Task: estimate the PBEsol result for NbZrHf<sub>2</sub>N<sub>4</sub> (#25).
Answer: DOS within ~0.4 eV of E<sub>F</sub> 0.332 states/eV per atom